DFT results

Crystal; Space group; Theory; Calculated E_gap [eV]
C6H10Br2N2; P21/c, no. 14; r²SCAN+rVV10; 4.1